DFT results

Crystal  Space group  Case  Theory  Remark  Result
Au₅W  Cmmm  -  r²SCAN  -  lowest optical phonon at the zone centre (negative if imaginary) 53.27 cm⁻¹
Si₃Ge₇  R3m  -1% equibiaxial strain in (0001)  Tersoff (force field)  -  lowest optical phonon at the zone centre (negative if imaginary) 65.70 cm⁻¹
CuAgTi₂  P4mm  -  EAM (force field)  doubtful: it relaxed to a cell whose proportions differ from the given one's by over 8%  lowest optical phonon at the zone centre (negative if imaginary) 128.7 cm⁻¹
Mg₄CsSb₃  P4/mmm  -  MACE-MPA-0 (machine-learned potential)  -  lowest optical phonon at the zone centre (negative if imaginary) 37.70 cm⁻¹
Au₅AgPt₂  I4/mmm  -3% strain applied along the [110] axis  HSE06  -  lowest optical phonon at the zone centre (negative if imaginary) 50.64 cm⁻¹
Ni₂CuMo  Pmm2  -  PBEsol  -  lowest optical phonon at the zone centre (negative if imaginary) 95.89 cm⁻¹; electron-phonon coupling constant λ 0.665; electrons' mean free path at 300 K 2.958 nm
InAl3P3Sb  Pmm2  -  PET-OMAD-S (machine-learned potential)  -  lowest optical phonon at the zone centre (negative if imaginary) 61.73 cm⁻¹
Zn₃HgCdSe₅  R3m  -  r²SCAN  -  lowest optical phonon at the zone centre (negative if imaginary) 21.41 cm⁻¹; lattice thermal conductivity across the c axis at 300 K 2.569 W/(m K)
MgCaSrAsP  Cmc2₁  -  LDA  -  lowest optical phonon at the zone centre (negative if imaginary) 81.20 cm⁻¹
CoLuH₆  R3̄m  +2.25% equibiaxial strain in (0001)  PBEsol  -  lowest optical phonon at the zone centre (negative if imaginary) 48.57 cm⁻¹; mean electronic relative permittivity 9.443; long-wavelength refractive index (mean over directions) 3.073; birefringence (extraordinary less ordinary index) 0.154
WNbVC₃  I4mm  under uniaxial strain of +1.5% in the [100] direction, other dimensions fixed  PET-MAD-S 1.6 (machine-learned potential)  -  lowest optical phonon at the zone centre (negative if imaginary) 51.49 cm⁻¹
InGa3P4  Pm  -  PET-OMat-S (machine-learned potential)  -  lowest optical phonon at the zone centre (negative if imaginary) 56.20 cm⁻¹
Hf₂N₂Se  P3̄m1  -  r²SCAN  -  lowest optical phonon at the zone centre (negative if imaginary) 114.8 cm⁻¹; mean lattice thermal conductivity at 300 K 16.45 W/(m K); lattice thermal conductivity across the c axis at 300 K 20.63 W/(m K); lattice thermal conductivity along the c axis at 300 K 8.105 W/(m K); mean lattice thermal conductivity at 300 K with a single isotope of each element 18.17 W/(m K)
HfK₂F₄BrCl  Cm  under 1.5 GPa pressure  PBEsol  -  lowest optical phonon at the zone centre (negative if imaginary) 30.99 cm⁻¹; mean electronic relative permittivity 2.608; long-wavelength refractive index (mean over directions) 1.615
Cd₂AsI  I4̄2d  under 1 GPa pressure  HSE06  -  lowest optical phonon at the zone centre (negative if imaginary) 27.41 cm⁻¹
SnBi₂O₅  Cmc2₁  -  r²SCAN  -  lowest optical phonon at the zone centre (negative if imaginary) 59.44 cm⁻¹
Ga₃InP₃As  R3m  -  PBEsol  -  lowest optical phonon at the zone centre (negative if imaginary) 42.23 cm⁻¹; mean lattice thermal conductivity at 300 K 17.56 W/(m K); lattice thermal conductivity across the c axis at 300 K 21.16 W/(m K); mean lattice thermal conductivity at 300 K with a single isotope of each element 18.09 W/(m K)
NaLa2RbTe4  P2/m  -  MACE-MPA-0 (machine-learned potential)  -  lowest optical phonon at the zone centre (negative if imaginary) 39.93 cm⁻¹
Ga₃Co₂Mn  P4/mmm  -  PBEsol  -  lowest optical phonon at the zone centre (negative if imaginary) 116.2 cm⁻¹
PtTa  P4/nmm  -  PET-OMat-S (machine-learned potential)  -  lowest optical phonon at the zone centre (negative if imaginary) 103.9 cm⁻¹
Sr2PbO4-type SnCd₂O₄  -  under biaxial strain of +2.4% in the (100) plane, other dimensions fixed  HSE06  -  lowest optical phonon at the zone centre (negative if imaginary) 54.33 cm⁻¹
Ga₂PtRhTi₂  P6̄m2  -  SevenNet-l3i5 (machine-learned potential)  -  lowest optical phonon at the zone centre (negative if imaginary) 28.48 cm⁻¹
Ru₇Co  Fm3̄m  -  r²SCAN  -  lowest optical phonon at the zone centre (negative if imaginary) 110.9 cm⁻¹
CuPtLa₂  Amm2  -  MACE-MPA-0 (machine-learned potential)  -  lowest optical phonon at the zone centre (negative if imaginary) 63.11 cm⁻¹